Task: estimate the HSE06 result for Cu₂RhCo₄Ni (#123) (on the lattice of Ir2RhCo4Ni).
Answer: magnetization M 1.18 μB per atom

Task: estimate the r²SCAN result for CaCo₂P₂ (#139).
Answer: magnetization M 0.28 μB per atom

Task: estimate the r²SCAN result for TiRu6Ge6 (P6/mmm).
Answer: magnetization M 0.30 μB per atom

Q: What does r²SCAN give for Fe₄Al₃ (#139)?
A: The magnetization M is 1.33 μB per atom.

Task: estimate the TM result for FePd₆Ni (#123).
Answer: magnetization M 0.74 μB per atom

Q: What does LDA give for Ti₃CrCN (#38) (spins parallel)?
A: The magnetization M is 0.04 μB per atom.

Task: estimate the r²SCAN result for NbFe₂Ni₈ (#12).
Answer: magnetization M 0.86 μB per atom

Q: What does HSE06 give for ZnMn₂SnO₆ (#146) (spins ferromagnetic)?
A: The magnetization M is 0.80 μB per atom.

Q: What does LDA give for Zr₂VN₃ (#71) (-0.5% uniaxial strain along [100])?
A: The magnetization M is 0.19 μB per atom.

Task: estimate the LDA result for NpCuTe₂ (#14).
Answer: magnetization M 1.00 μB per atom

Task: estimate the GGA-PBEsol result for RhCo₃Ni₂Ga₆ (#139) (-3% biaxial strain in the (110) plane).
Answer: magnetization M 0.00 μB per atom

Q: What does GGA-PBEsol give for A-site-ordered spinel CuInCr₄Se₈ (spins parallel)?
A: The magnetization M is 0.85 μB per atom.